compound  case  theory  remark  result
AlN  aluminum-site beryllium adjacent to nitrogen-site sulfur, charge +1, spin 1/2, about Cs symmetry, nucleus: N with 4 Al at 1.89 to 1.90 Å, 2.89 Å from the atom with the most spin, mean of 2 alike  r2SCAN on HSE06 geometries  in a test radical the isotropic part was over 25% off the all-electron value  ¹⁴N Fermi contact hyperfine constant 4.66 MHz; axial part b of the ¹⁴N hyperfine interaction (A∥ = a_iso + 2b) 2.90 MHz
beta-Si3N4  silicon-site hafnium adjacent to silicon-site magnesium, charge -1, spin 1/2, about Cs symmetry, nucleus: N with 3 Si at 1.72 to 1.74 Å, 2.73 Å from the atom with the most spin, mean of 2 alike  HSE06  -  ¹⁴N Fermi contact hyperfine constant 1.78 MHz; axial part b of the ¹⁴N hyperfine interaction (A∥ = a_iso + 2b) 1.29 MHz; e²Qq/h (¹⁴N) -2.30 MHz; asymmetry parameter η 0.13; local spin population from Voronoi analysis 0.018 electrons; s-orbital spin population in the atom's PAW sphere 0.001 electrons